Simulation summary

When the (010) surface of brookite TiO2 (Pbca) (9.3 Å film) is calculated with Buckingham (force field), the surface energy per unit area is 2.17 J m⁻². In experiments on TiO2 (brookite, Pbca), the mean surface energy is 1 J/m² (calorimetry).

We ran DFT (PBEsol) on substitutional Fe on the Ni site in breithauptite (NiSb) (P63/mmc) (dopant: Fe, 12.5%) and found that its unit cell dimension a is 3.907 Å, its c-axis lattice parameter is 5.061 Å, its doped-site bond distance d_avg, averaged over the 8 nearest neighbours is 2.558 Å and its relative change in volume per atom is -0.555 %.